DFT results

compound  system  theory  remark  result
amorphous Si3N4 with 4.3 NH2 and 4.3 NH per nm²  reaction N-H* + MoO2Cl2 → N-MoO2Cl* + HCl at a full inhibitor layer of methanesulfonic acid (bound by MeSO3H + NH2* → CH3SO3* + NH3; 3.4 per nm²), less one molecule per cell,, 1.16 nm² cell  r2SCAN+rVV10  one patch of a glass that a learned potential made; the slab has a lower form  reacting Mo-N distance at the transition state 2.04 Å; reacting N-H distance at the transition state 1.49 Å; reacting Mo-Cl distance at the transition state 2.73 Å; reacting H-Cl distance at the transition state 1.44 Å
clean (110) facet of Mo  reaction [C6H17N2Si]* + Mo(MeCp)(CO)2(NO) → [C6H17N2Si]Mo(MeCp)(CO)(NO)* + CO (Mo(MeCp)(CO)2(NO) = dicarbonyl(methylcyclopentadienyl)(nitrosyl)molybdenum) at a full inhibitor layer of bis(dimethylamino)dimethylsilane (bound by SiMe2(NMe2)2 → SiC6H17N2* + ½ H2; 2.0 per nm²), lateral cell area: 1.54 nm²  r2SCAN+rVV10  an unconfirmed saddle  reacting Mo-N distance at the transition state 2.37 Å; reacting Mo-C distance at the transition state 2.32 Å